Computed values

TaRuIrCu (space group #47) | PBEsol | Poisson's ratio (Hill average) 0.311 | longitudinal speed of sound in a polycrystal 5.262 km/s | transverse speed of sound in a polycrystal 2.756 km/s | elastic Debye temperature 381.1 K
W2SiGe (space group #10) | PBEsol | Poisson's ratio (Hill average) 0.355 | longitudinal speed of sound in a polycrystal 4.847 km/s | transverse speed of sound in a polycrystal 2.295 km/s | elastic Debye temperature 312.9 K
Ta3Rh (space group #223) | r2SCAN | Poisson's ratio (Hill average) 0.290 | longitudinal speed of sound in a polycrystal 4.997 km/s | transverse speed of sound in a polycrystal 2.720 km/s | elastic Debye temperature 351.2 K
Nb2H (space group #21) | PBEsol | Poisson's ratio (Hill average) 0.402 | longitudinal speed of sound in a polycrystal 5.441 km/s | transverse speed of sound in a polycrystal 2.204 km/s | elastic Debye temperature 318.3 K
Ca2PdAu (space group #38) | PBEsol | Poisson's ratio (Hill average) 0.313 | longitudinal speed of sound in a polycrystal 3.541 km/s | transverse speed of sound in a polycrystal 1.846 km/s | elastic Debye temperature 214.5 K
RbCsS (space group #216) | PBEsol | Poisson's ratio (Hill average) 0.323 | longitudinal speed of sound in a polycrystal 2.714 km/s | transverse speed of sound in a polycrystal 1.387 km/s | elastic Debye temperature 134.9 K
Ba2ZrTaO6 (space group #225) | PBEsol | Poisson's ratio (Hill average) 0.280 | longitudinal speed of sound in a polycrystal 6.295 km/s | transverse speed of sound in a polycrystal 3.482 km/s | elastic Debye temperature 478.5 K
Ag2CuAl (space group #47) | PBEsol | Poisson's ratio (Hill average) 0.383 | longitudinal speed of sound in a polycrystal 4.430 km/s | transverse speed of sound in a polycrystal 1.927 km/s | elastic Debye temperature 263.4 K
gamma-cuprous iodide (space group #216) | PBEsol | Poisson's ratio (Hill average) 0.352 | longitudinal speed of sound in a polycrystal 3.479 km/s | transverse speed of sound in a polycrystal 1.662 km/s | elastic Debye temperature 187.5 K [experimental value: longitudinal speed of sound = 2.797 km/s (zincblende, single crystal, 300 K, Hill average of single-crystal constants, ultrasonic pulse), Debye temperature = 181 K (zincblende)]
BaSrRhNiO6 (space group #216) | r2SCAN | Poisson's ratio (Hill average) 0.289 | longitudinal speed of sound in a polycrystal 6.181 km/s | transverse speed of sound in a polycrystal 3.368 km/s | elastic Debye temperature 483.9 K
HfMn4Zn (space group #216) | MACE-MPA-0 (machine-learned potential) | Poisson's ratio (Hill average) 0.313 | longitudinal speed of sound in a polycrystal 4.930 km/s | transverse speed of sound in a polycrystal 2.572 km/s | elastic Debye temperature 362.3 K
HfZr3CN3 (space group #221) | PBEsol | Poisson's ratio (Hill average) 0.234 | longitudinal speed of sound in a polycrystal 7.500 km/s | transverse speed of sound in a polycrystal 4.420 km/s | elastic Debye temperature 638.3 K
TaMoAsP (space group #44) | PBEsol | Poisson's ratio (Hill average) 0.269 | longitudinal speed of sound in a polycrystal 5.991 km/s | transverse speed of sound in a polycrystal 3.367 km/s | elastic Debye temperature 446.6 K
Sr4Mn4SnGe3 (space group #107) | PBEsol (remark: not the ground state) | Poisson's ratio (Hill average) 0.239 | longitudinal speed of sound in a polycrystal 3.622 km/s | transverse speed of sound in a polycrystal 2.120 km/s | elastic Debye temperature 244.0 K
A15 V3Pd (space group Pm-3n) | r2SCAN | Poisson's ratio (Hill average) 0.317 | longitudinal speed of sound in a polycrystal 6.495 km/s | transverse speed of sound in a polycrystal 3.363 km/s | elastic Debye temperature 468.3 K
Zr3TiAu4Al4 (space group #12) | PBEsol | Poisson's ratio (Hill average) 0.324 | longitudinal speed of sound in a polycrystal 4.611 km/s | transverse speed of sound in a polycrystal 2.351 km/s | elastic Debye temperature 302.4 K
ScAu4Al (space group #216) | HSE06 | Poisson's ratio (Hill average) 0.362 | longitudinal speed of sound in a polycrystal 3.786 km/s | transverse speed of sound in a polycrystal 1.760 km/s | elastic Debye temperature 221.4 K
YScAl4 (space group #216) | r2SCAN | Poisson's ratio (Hill average) 0.188 | longitudinal speed of sound in a polycrystal 7.240 km/s | transverse speed of sound in a polycrystal 4.487 km/s | elastic Debye temperature 550.9 K
Au2AgCu (space group #65) | PBEsol | Poisson's ratio (Hill average) 0.385 | longitudinal speed of sound in a polycrystal 3.737 km/s | transverse speed of sound in a polycrystal 1.616 km/s | elastic Debye temperature 217.5 K
MoIr3 (space group #221) | PET-OMAD-S (machine-learned potential) | Poisson's ratio (Hill average) 0.236 | longitudinal speed of sound in a polycrystal 5.661 km/s | transverse speed of sound in a polycrystal 3.326 km/s | elastic Debye temperature 453.1 K
Ti6PtIn (space group #200) | PBEsol | Poisson's ratio (Hill average) 0.312 | longitudinal speed of sound in a polycrystal 5.431 km/s | transverse speed of sound in a polycrystal 2.841 km/s | elastic Debye temperature 373.1 K
LiHfRhGe (space group #216) | PBEsol | Poisson's ratio (Hill average) 0.297 | longitudinal speed of sound in a polycrystal 4.936 km/s | transverse speed of sound in a polycrystal 2.653 km/s | elastic Debye temperature 361.2 K
Mo2RuNi (space group Pmmm) | PBEsol | Poisson's ratio (Hill average) 0.325 | longitudinal speed of sound in a polycrystal 6.324 km/s | transverse speed of sound in a polycrystal 3.218 km/s | elastic Debye temperature 449.9 K
TaNiCu4 (space group F-43m) | HSE06 | Poisson's ratio (Hill average) 0.321 | longitudinal speed of sound in a polycrystal 5.021 km/s | transverse speed of sound in a polycrystal 2.580 km/s | elastic Debye temperature 370.7 K